First-principles data

HfZrO4 [Pc], Pt on Hf's site, polar orthorhombic phase, Hf and Zr in alternate (001) planes, charge -1, spin 1/2, about C1 symmetry, nucleus: Pt with 5 O at 2.02 to 2.20 Å, part of the defect and with the most spin
functional: DD-PBE0 on HSE06 geometries
remark: transition-metal guests' couplings missed their lab check; much of the isotropic part may be the PAW potential's error; the orbital term is left out, and may be large
isotropic hfcc for ¹⁹⁵Pt: 1595 MHz

3C-SiC [F-43m], Pt on Si's site, 3C polytype, charge +1, spin 1/2, about C1 symmetry, nucleus: Pt with 4 C at 2.01 to 2.03 Å, part of the defect and with the most spin
functional: PBEsol on HSE06 geometries
remark: transition-metal guests' couplings missed their lab check; much of the isotropic part may be the PAW potential's error; the orbital term is left out, and may be large
isotropic hfcc for ¹⁹⁵Pt: -228 MHz